trigonal RbAgTeCl6 in P312, trigonal by r²SCAN+rVV10 → electrons per atom (filled shells, Rb 4p) 6.0, band centre from the valence band top (filled shells, Rb 4p) -9.48 eV, electrons per atom (filled shells, Ag 4d) 9.9, band centre from the valence band top (filled shells, Ag 4d) -1.40 eV, electrons per atom (filled shells, Te 5s) 2.0, band centre from the valence band top (filled shells, Te 5s) -10.84 eV
monoclinic Tl2Hg2ZrCl6 in C2/m, monoclinic by r²SCAN+rVV10 → electrons per atom (filled shells, Tl 6s) 1.9, band centre from the valence band top (filled shells, Tl 6s) -4.27 eV, electrons per atom (filled shells, Tl 6p) 0.9, electrons per atom (filled shells, Hg 5d) 10, band centre from the valence band top (filled shells, Hg 5d) -4.84 eV, electrons per atom (filled shells, Zr 4d) 2.4